## amorphous-phase InGaZnO4, O atom (bonded to 2 In and 1 Zn; 2.92 Å from the defect) at an O vacancy holding one H (charge +1; as H on metal; the missing O was bonded to 1 Ga and 3 Zn; nearest metals Zn at 1.8 Å, Zn at 1.9 Å, Zn at 2.6 Å, Ga at 3.0 Å and In at 3.4 Å)
HSE06 on r2SCAN geometries results
remark: such values missed their lab check; a learned potential made the glass
¹⁷O QCC (C_Q): 6.02 MHz

## amorphous In-Ga-Zn oxide (In:Ga:Zn = 2:1:1), O atom (neighbours Zn at 1.91 Å (which has 4 O), Zn at 1.98 Å (4 O), In at 2.20 Å (5 O), In at 2.39 Å (6 O); 2.67 Å from the defect) at an O vacancy (charge +2; the missing O was bonded to 3 In and 1 Zn; nearest metals In at 2.2 Å, In at 2.6 Å, Zn at 2.7 Å, In at 2.7 Å and In at 3.3 Å)
HSE06 on r2SCAN geometries results
remark: such values missed their lab check; a learned potential made the glass; includes a lasting rearrangement of the glass
¹⁷O QCC (C_Q): 1.07 MHz
EFG tensor asymmetry: 0.73